Computed values

compound & space group & system & theory & E$_{vac}$ − E$_{F}$ [eV] \\
\hline
Ba3CuGa2 & C2/c & (130) surface & PBEsol & 2.2 \\
LiPt2 & Fd-3m & (111) surface & r2SCAN & 4.1 \\